Simulation summary

| Crystal | Case | Theory | Remark | Result |
|---|---|---|---|---|
| tetragonal Ti5Te4 (100) on rhombohedral LaCuO2 (11-20) | - | r2SCAN+rVV10 with HSE06 band edges | this method failed a lab check: a barrier's change between two metals on one substrate | electron barrier height 1.01 eV; hole barrier height 2.81 eV |
| a-Al0.6P0.4O1.9/GaN | - | r2SCAN with hybrid band edges | a learned potential made the glass; this method failed a lab check: barrier for electrons | CBO (Al0.6P0.4O1.9 relative to GaN) 3.826 eV |
| cubic ScSb (100) on h-YInO3 (10-10) | - | r2SCAN+rVV10 with HSE06 band edges | this method failed a lab check: a barrier's change between two metals on one substrate | electron barrier height 0.70 eV; hole barrier height 2.87 eV |
| orthorhombic Ru5Si3 (010) on orthorhombic Sc2Se3 (001) | - | r2SCAN+rVV10 with HSE06 band edges | this method failed a lab check: a barrier's change between two metals on one substrate | electron barrier height 0.39 eV; hole barrier height 0.86 eV |
| α-Al (111) on rhombohedral YOF (0001) | - | r2SCAN+rVV10 with HSE06 band edges | this method failed a lab check: a barrier's change between two metals on one substrate | electron barrier height 2.44 eV; hole barrier height 4.22 eV |
| WSi2 on Si(110), with segregated La | - | r2SCAN with HSE06 band edges | this method failed its lab check | electron barrier height 0.46 eV; hole barrier height 0.66 eV |
| tetragonal WSi2 (001) on spinel Ag2MoO4 (110) | - | r2SCAN+rVV10 with HSE06 band edges | this method failed a lab check: a barrier's change between two metals on one substrate | electron barrier height 1.72 eV; hole barrier height 1.78 eV |
| V5Si3/SiGe (110) interface | - | r2SCAN with HSE06 band edges | - | electron barrier height 0.65 eV; hole barrier height 0.39 eV |
| VNi2/AlN (000-1) interface | - | r2SCAN with HSE06 band edges | this method failed its lab check | electron barrier height 2.21 eV; hole barrier height 3.39 eV |
| amorphous Zr0.6Hf0.4O1.22N0.52 on GaN | - | r2SCAN with hybrid band edges | a learned potential made the glass; this method failed a lab check: barrier for electrons | CBO (Zr0.6Hf0.4O1.22N0.52 relative to GaN) 0.737 eV |
| PdSb on β-Ga2O3(100) | - | r2SCAN with HSE06 band edges | this method failed its lab check | electron barrier height 1.29 eV; hole barrier height 2.90 eV |
| 1L-SnSe supported on Sb (01-12) | - | r2SCAN+rVV10 with HSE06 band edges | this method failed a lab check: a barrier's change between two contacts, against spectra | electron barrier height 0.849 eV; hole barrier height 0.696 eV |
| 1L-ZrS2 supported on TaC (100) | - | r2SCAN+rVV10 with HSE06 band edges | this method failed a lab check: a barrier's change between two contacts, against spectra | electron barrier height 0.311 eV; hole barrier height 1.675 eV |
| NbRh on GaN(0001) | - | r2SCAN with HSE06 band edges | this method failed its lab check | electron barrier height 0.75 eV; hole barrier height 2.40 eV |
| a-La0.8Mg0.2O1.4/4H-SiC | - | r2SCAN with hybrid band edges | a learned potential made the glass; this method failed a lab check: barrier for electrons | CBO (La0.8Mg0.2O1.4 relative to 4H-SiC) 0.03 eV |
| cubic ErSb (100) on half-Heusler YPtSb (100) | - | r2SCAN+rVV10 with HSE06 band edges | this method failed a lab check: a barrier's change between two metals on one substrate; 4f levels left out | electron barrier height 0.84 eV; hole barrier height -0.20 eV |
| HfSi/Si (100) interface, with interfacial B | - | r2SCAN with HSE06 band edges | this method failed its lab check | electron barrier height 0.58 eV; hole barrier height 0.54 eV |
| CrB on SiGe(110) | - | r2SCAN with HSE06 band edges | this method failed its lab check | electron barrier height 0.59 eV; hole barrier height 0.45 eV |
| CuPd(110) on NaF(110) (rock salt structure) | - | r2SCAN+rVV10 with HSE06 band edges | - | electron barrier height 3.96 eV |
| GdB2/3C-SiC (110) interface | - | r2SCAN with HSE06 band edges | this method failed its lab check; 4f levels left out | electron barrier height 0.69 eV; hole barrier height 1.53 eV |
| rhombohedral LiPb (10-11) on SiO2 (001) (P41212) | - | r2SCAN+rVV10 with HSE06 band edges | this method failed a lab check: a barrier's change between two metals on one substrate | electron barrier height 1.75 eV; hole barrier height 5.80 eV |
| monolayer ZrS2 on Ag(100) | - | r2SCAN+rVV10 with HSE06 band edges | this method failed a lab check: a barrier's change between two contacts, against spectra | electron barrier height 0.304 eV; hole barrier height 1.682 eV |
| ZrN/Ge (100) interface | - | r2SCAN with HSE06 band edges | this method failed its lab check | electron barrier height 0.70 eV; hole barrier height -0.04 eV |
| a-Nb0.7Si0.3O1.43N0.61/InP | - | r2SCAN with hybrid band edges | a learned potential made the glass; this method failed its lab check | CBO (Nb0.7Si0.3O1.43N0.61 relative to InP) 1.338 eV; VBO (hole barrier) 1.461 eV |
| 1L-MoS2 supported on Re (10-10) | - | r2SCAN+rVV10 with HSE06 band edges | this method failed a lab check: a barrier's change between two contacts, against spectra | electron barrier height 0.671 eV; hole barrier height 1.406 eV |
| hexagonal Sm (0001) on trigonal CdAs2O6 (10-11) | - | r2SCAN+rVV10 with HSE06 band edges | this method failed a lab check: a barrier's change between two metals on one substrate; 4f levels left out | electron barrier height -0.15 eV; hole barrier height 4.37 eV |
| fcc Co (110) on cubic Th3P4 (110) | - | r2SCAN+rVV10 with HSE06 band edges | this method failed a lab check: a barrier's change between two metals on one substrate | electron barrier height -0.18 eV; hole barrier height 0.73 eV |
| cubic Laves phase YNi2 (110) on monoclinic As2Te3 (001) | - | r2SCAN+rVV10 with HSE06 band edges | this method failed a lab check: a barrier's change between two metals on one substrate | electron barrier height 0.07 eV; hole barrier height 0.60 eV |
| arsenic replacing germanium at the interface between NiGe(101) and Ge(111) | 2D concentration of 1.79×10¹⁴ atoms per cm² | HSE06 hybrid DFT | a lone dopant may differ; an idealized interface; the same calculation in r2SCAN failed its lab check | barrier height for electrons (ΦB,n) 0.50 eV; p-type Schottky barrier height 0.25 eV |
| NbIr/AlN (10-10) interface | - | r2SCAN with HSE06 band edges | this method failed its lab check | electron barrier height 2.96 eV; hole barrier height 2.65 eV |
| ZrCu5 on ZnO(0001) | - | r2SCAN with HSE06 band edges | this method failed its lab check | electron barrier height -0.93 eV; hole barrier height 3.43 eV |
| Ni (001) in contact with bixbyite-type In2O3 (110) | - | r2SCAN+rVV10 with HSE06 band edges | - | electron barrier height -0.12 eV |